Simulation summary

When a slab model of the tetragonal ZrO₂ (101) surface (P42/nmc, free-standing, 6 cation layers) (bare slab, Y-doped in the central layers, 2 Zr replaced and 1 O removed per 45 Å² cell, indexed to a 3.6 × 3.6 × 5.2 Å cell) is calculated with LDA on r2SCAN+rVV10 geometries (remark: not checked against measurements; the doped film is only metastable), the solution energy E_sol with respect to C-type Y₂O₃ and monoclinic ZrO₂ is -0.178 eV per Y and the absolute value of the change in the vacuum potential jump on dopant incorporation is 0.05 eV.
We ran r2SCAN+rVV10 on a slab model of the tetragonal HfO₂ (101) surface (P42/nmc, free-standing, 6 cation layers) (hkl for a 3.6 × 3.6 × 5.2 Å cell, adsorbate-free, 2 Hf → Y substitution + 1 O vacancy per 45 Å² cell, Y in cation layer 2 (surface = 1)) (remark: not checked against measurements; the doped film is only metastable) and found that its solution energy E_sol with respect to C-type Y₂O₃ and monoclinic HfO₂ is -0.666 eV per Y and its change in vacuum-level offset upon doping (face nearer the dopants minus far face) is -1.14 eV.
When a free-standing (01-12) film of 8 cation layers cut from α (corundum, R-3c) Al2O3 (indexed on a 4.8 × 4.8 × 13.0 Å cell, 2×2 cell, bare, doped with 1 Y for Al per 97 Å² cell, dopants in the middle layers) is calculated with PBEsol on r2SCAN+rVV10 geometries (remark: not checked against measurements), the solution energy (taking up bixbyite Y2O3 and giving off corundum) is 2.323 eV per Y and the absolute value of the change in the vacuum potential jump on dopant incorporation is 0.19 eV.
We ran one-shot HSE06 on r2SCAN+rVV10 orbitals and geometries on a Pca2_1 Hf₀.₅Zr₀.₅O₂ (100) slab in vacuum (6 cation layers) (polar axis c, Hf and Zr in alternate planes, 1×2 cell, bare, doped with 2 Y for Hf and 1 O vacancy per 51 Å² cell, dopants in the middle layers) (remark: not checked against measurements; the doped film is only metastable) and found that its solution energy E_sol with respect to C-type Y₂O₃ and monoclinic HfO₂ is 0.586 eV per Y.